DFT results

With DFT-HSE06, we obtain for Al2InP3 [P6_322] (biaxially strained by -3.6% in the (10-10) plane) a DOS near E_F (about ±0.4 eV) of 0.191 states/eV per atom, an elastic strain energy of 28.02 meV atom⁻¹ and a half-trace of the in-plane stress tensor (compression negative) of -7.239 GPa. With DFT (LDA), we obtain for Cr3PdN [Pm-3m] a DOS near E_F (about ±0.4 eV) of 1.279 states/eV per atom. With DFT-PBEsol, we obtain for ordered Zr0.5Ti0.5N [C2/m] a DOS near E_F (about ±0.4 eV) of 0.418 states/eV per atom and a frequency of the highest optical mode at Γ in the computed cell of 622.9 cm-1. With DFT (LDA), we obtain for ordered SrMg0.5Zn0.5 [Cmmm] a DOS near E_F (about ±0.4 eV) of 0.792 states/eV per atom. With DFT-PBEsol, we obtain for ordered CuAl0.75Ga0.25Ge [I4mm] a DOS near E_F (about ±0.4 eV) of 0.307 states/eV per atom, a C11 of 90.84 GPa, a C12 of 99.34 GPa, a C13 of 77.65 GPa, a C33 of 188.1 GPa and a C44 of 11.22 GPa. Calculations on Mg4AgPt3Sb4 [P-43m] with DFT-HSE06 (remark: doubtful) yield a DOS near E_F (about ±0.4 eV) of 0.315 states/eV per atom. With DFT-r2SCAN, we obtain for In2Sc3P5 [C2/m] a DOS near E_F (about ±0.4 eV) of 0.175 states/eV per atom. With r²SCAN+rVV10, we obtain for Y2MnRe3Al4C2 [Fmmm] (lattice parameters set to Y2MnFe3Al4C2 values) a DOS near E_F (about ±0.4 eV) of 0.414 states/eV per atom, a DOS spin polarization near E_F of -0.48 % and a maximum local spin moment of 1.569 μ_B. With DFT-HSE06, we obtain for Lu3AlO [Pm-3m] a DOS near E_F (about ±0.4 eV) of 0.589 states/eV per atom and a frequency of the highest optical mode at Γ in the computed cell of 412.7 cm-1. Calculations on BaPbW2O6 [Fm-3m] with MS0 yield a DOS near E_F (about ±0.4 eV) of 0.382 states/eV per atom. With HISS, we obtain for CoPt3Si8 [Pm-3m] a DOS near E_F (about ±0.4 eV) of 0.115 states/eV per atom, a frequency of the highest optical mode at Γ in the computed cell of 452.2 cm-1 and a ΔH_mix relative to CoSi2 (Fm-3m) and PtSi2 (Fm-3m) of -19.02 meV atom⁻¹. Calculations on Sc2Au3Ag [P4mm] with DFT-r2SCAN yield a DOS near E_F (about ±0.4 eV) of 0.335 states/eV per atom.